Calculated properties

| compound | symmetry | case | theory | remark | result | measured |
|---|---|---|---|---|---|---|
| In(0001) slab | P63/m | 9.8 Å film | GGA-PBEsol | - | workfunction 4.04 eV | In (I4/mmm): work function = 4.2 eV |
| LaNiS3Sc | P21/m | P at the S position (PS) (4-fold site), 1 in 12 | GGA-PBEsol | doubtful | net magnetic moment of the simulation cell (spin only) 0.439 μB; maximum local spin moment 0.102 μB | - |
| Bi2OS2 | Cmc21 | neutral S monovacancy (VS) (3-fold site), 30-atom cell | r²SCAN | - | mean radial displacement of the defect's first coordination shell (positive outward) -0.226 Å; maximum change in position of a host atom 0.344 Å | - |
| Ti4TaFe5 | P4/mmm | - | EAM (force field) | - | lowest ω_opt(Γ) (< 0 if imaginary) 67.63 cm-1 | - |